## monoclinic SnPd6Te2 (No. 8), point defect Ga(Sn), site fraction 1/4
DFT-r2SCAN results
cell length a: 5.713 angstrom
lattice constant b: 5.713 angstrom
cell parameter along the c axis: 10.77 angstrom
mean dopant–neighbour distance over the 12 closest atoms: 2.789 angstrom
change in cell volume per atom: -0.840 %

## triclinic RbSbS2(001) surface (No. 2), 11.5 Å thick
DFT-PBEsol results
electron affinity (EA): 3.0 eV